First-principles data

Ba10Ta10O21N9 (Pmmm)
functional: r2SCAN meta-GGA
plasma energy ħω_p: 1.50 eV
root mean square (RMS) electron velocity on the Fermi surface: 4.07 ×10⁵ m/s
ρ_0λ product: 95.1 ×10⁻¹⁶ Ω m²
plasma frequency along the direction where it is lowest: 0.03 eV
plasma frequency along the direction where it is highest: 1.84 eV
resistivity–mean free path product along the best axis: 63.3 ×10⁻¹⁶ Ω m²